[DFT-r2SCAN] spinel ZnAl2Se4, (111) facet, terminated by half a layer of Al, with Se beneath, from the bulk band edges: VBM depth below vacuum = 6.85 eV
[DFT-HSE06] MgAl2TeSe3 [P1, no. 1], (001) facet, terminated by half a layer of Al, with 2 Se beneath, from the bulk band edges: VBM depth below vacuum = 6.49 eV
[DFT-HSE06] RbHoSe2 [R-3m, no. 166], (10-11) facet, terminated by half a layer of Rb, with Se beneath, from the bulk band edges (remark: 4f levels left out): VBM depth below vacuum = 4.64 eV
[r2SCAN+rVV10] C7H8BNO2 [P212121, no. 19], (011) facet, terminated by H (out of CH2), with 2 H (out of CH3O), CH, CH, CHO (out of CH3O), 2 H, HO, C, C, CH (out of CH2) and CHB beneath, from the bulk band edges: VBM depth below vacuum = 5.78 eV
[DFT-r2SCAN] KSb4F13 [I-4, no. 82], (110) facet, terminated by half a layer of K, with F beneath, from the bulk band edges: VBM depth below vacuum = 7.49 eV
[DFT-HSE06] BaSr3Ti4O12 [I4mm, no. 107], (110) facet, terminated by half a layer of O, with BaSrTi2O2 beneath, from the bulk band edges: VBM depth below vacuum = 6.84 eV
[DFT-HSE06] Y2ZnO4 [C2/m, no. 12], (311) facet, terminated by 2 Y, with ZnO4 beneath, from the bulk band edges: VBM depth below vacuum = 5.86 eV
[DFT-HSE06] half-Heusler TiCoAs [F-43m], (100) surface, ending in half a plane of Co over TiAs, from the bulk band edges: VBM depth below vacuum = 4.41 eV
[DFT-HSE06] rock salt PbTe, (111) facet, terminated by half a layer of Te, with Pb beneath, from the bulk band edges: VBM depth below vacuum = 5.29 eV [experiment: PbTe (Fm-3m): ionisation energy 5 eV (photoemission threshold)]
[DFT-HSE06] Bi3GaS6 [Cmc21, no. 36], (130) facet, S-terminated, with BiS beneath, from the bulk band edges: VBM depth below vacuum = 6.15 eV
[DFT-HSE06] Cu3GaAl2Se6 [C2, no. 5], (11-2) facet, terminated by 3 Se, with 3 Al, 3 Se and Ga2Al beneath, from the bulk band edges: VBM depth below vacuum = 5.91 eV
[DFT-HSE06] ordered Mg0.2Hg0.8S [P3m1, no. 156], (10-10) facet, Hg5S5-terminated, with Mg2Hg3S5 beneath, from the bulk band edges: VBM depth below vacuum = 6.19 eV
[DFT-r2SCAN] AgAlGeO4 [I-4, no. 82], (110) facet, O-terminated, with Ge beneath, from the bulk band edges: VBM depth below vacuum = 7.50 eV
[DFT-HSE06] Y2CuFeO6 [P21/c], (11-3) surface, ending in O over 3 O, from the bulk band edges: VBM depth below vacuum = 6.57 eV
[r2SCAN+rVV10] Bi2GeS4 [Pnma], (001) surface, ending in 2 S over Ge, from the bulk band edges: VBM depth below vacuum = 6.15 eV
[DFT-HSE06] PbFCl-type NdSeF, (101) facet, Se-terminated, with F beneath, from the bulk band edges (remark: 4f levels left out): VBM depth below vacuum = 6.16 eV